MACE-MPA-0 (machine-learned potential) run on ordered Mg0.5Hg0.5SnAs2 (I-4) finished: cell volume per atom = 29.1 Å3/atom
mBEEF run on Mo3Ir (Pm-3n), -1% uniaxial strain along [111] finished: cell volume per atom = 14.9 Å3/atom
SCAN0 run on Ag2CuSbSe4 (I-4) finished: cell volume per atom = 25.5 Å3/atom
PBEsol run on germanium ditelluride (GeTe2) (P-3m1), same cell size and shape as PtTe2 (remark: without LO-TO splitting) finished: highest Γ-point phonon frequency = 186 cm⁻¹
PBEsol run on Mg2SnZn2Te5 (Imm2) (remark: without LO-TO splitting) finished: highest Γ-point phonon frequency = 274 cm⁻¹
PBEsol run on ordered Hg0.5Zn0.5S0.75Se0.25 (R3m) finished: E_form = -0.45 eV atom⁻¹
r²SCAN+D3(BJ) run on InScGaB2N5 (Cm) finished: E_form = -0.69 eV atom⁻¹
HSE06 run on La6MoO12 (R-3), external pressure of 6 GPa finished: calculated energy gap = 3.67 eV